SiO2(101) (α-cristobalite, 4.9 Si-H/nm²), reaction Si-H* + Ru(tmm)(CO)3 → Si-Ru(CO)3(tmm·H)* (Ru(tmm)(CO)3 = tricarbonyl(trimethylenemethane)ruthenium), 1.63 nm² surface unit cell, gas-phase pressure of 10 Pa / transition-state theory on HSE06-D3(BJ)//r2SCAN+rVV10 (remark: r2SCAN+rVV10 missed its lab check on sticking probabilities; with estimated vibrations) / log10 k_fwd (k_fwd in s⁻¹, adsorbed reactant) at 250 °C -10.3
clean (0001) surface of ruthenium, reaction [C4H10O3P]H* + HfCp(NMe2)3 → [C4H10O3P]Hf(C5H5)(NMe2)2* + HNMe2 (HfCp(NMe2)3 = (cyclopentadienyl)tris(dimethylamido)hafnium) at a full inhibitor layer of butylphosphonic acid (bound by BuPO3H2 → PC4H10O3* + ½ H2; 5.7 per nm²), 1.57 nm² surface unit cell, gas-phase pressure of 10 Pa / transition-state theory on optB88-vdW//r2SCAN+rVV10 (remark: not checked against measurements; from a constrained structure, not a true saddle; its electronic state is in doubt; the final products' energy is unknown; the reference layer relaxed to a lower form; with estimated vibrations) / log10 of the site-normalised net rate (s⁻¹) at 150 °C, parallel reactions not considered -69.2 / log10 of the site-normalised net rate (s⁻¹) at 250 °C, parallel reactions not considered -57.3 / log10 of the site-normalised net rate (s⁻¹) at 350 °C, parallel reactions not considered -49.2
O2 adsorbed on Ir(111) precovered with 3.1 acac per nm², 1.61 nm² cell, acac: acetylacetonate / r2SCAN+rVV10//rev-vdW-DF2 (remark: the same calculation in rev-vdW-DF2 missed its lab check on clean surfaces; the layer rearranges into a lower form than its reference; an adsorbed state may be short-lived; the layer has a lower arrangement that the search missed; the search may have missed a lower arrangement of the layer; the clean surface's cell may differ in width) / change in adsorbate binding energy from the clean surface (positive = weakened, negative = strengthened) 0.08 eV
Al-terminated γ-TiAl(110) surface with adsorbed Al(N(CH3)2)2Br / detailed balance with unit sticking on rev-vdW-DF2 (remark: this method missed its lab check on binding energies) / log10 of the rate constant for desorption in s⁻¹ at 200 °C -9.8 / log10 of the rate constant for desorption in s⁻¹ at 300 °C -4.7 / log10 of the rate constant for desorption in s⁻¹ at 400 °C -1.1
polar orthorhombic (Pca21) ZrO2 with Sc on 6.25% of the cation sites and compensating vacancies on 1.56% of the O sites, stress-free, one quasi-random Zr30Sc2O63 cell, uniform polarization reversal with oxygen crossing the cation planes, through Pbcm / r2SCAN+rVV10 / transition-state cell volume normalized per cation site 33.17 Å^3 / computed Eg (at the transition state) 3.7 eV
a-In–Ga–Zn–O with cation ratio In:Ga:Zn = 2:2:1, In atom (bonded to 5 O at 2.05 to 2.30 Å), no defects, quench #7 / r2SCAN with semicore states (remark: such values missed their lab check, which had only other elements; a learned potential made the glass) / ¹¹⁵In quadrupolar coupling constant C_Q -419 MHz
N diffusing outward at the Rh(110) surface, 1.6 N atoms/nm², from the lowest-energy site at a depth of 2.15–4.3 Å to the lowest-energy site within 2.15 Å below the surface / BEEF-vdW + harmonic transition-state theory on rescaled rev-vdW-DF2 geometries and vibrations (remark: run without spin, though it may be magnetic) / log10 of the rate coefficient in 1/s at 200 °C 1.1 / log10 of the rate coefficient in 1/s at 300 °C 3.2 / log10 of the rate coefficient in 1/s at 400 °C 4.6
clean (110) surface of tungsten, tetrakis(tert-butoxo)hafnium adsorbed on a full inhibitor layer of acetylacetone (enol) (bound by Hacac → C5H7O2* + ½ H2; 2.7 per nm²), less one molecule per cell,, 1.48 nm² surface unit cell / optB88-vdW//r2SCAN+rVV10 (remark: not checked against measurements; its electronic state is in doubt) / adsorption energy for molecular (undissociated) adsorption, negative if favourable -1.30 eV